Calculated properties

1. Ca₃Y₃Pd₄ in Amm2: DFT-r2SCAN worst-axis ρ0λ 29.5 ×10⁻¹⁶ Ω m²